{"formula": "In2NP", "sg": "Pmc21", "case": "+2% uniaxial strain along [100]", "xc": "SevenNet-l3i5+D3(BJ) (machine-learned potential)", "lowest ω_opt(Γ) (< 0 if imaginary) [cm-1]": 58.86}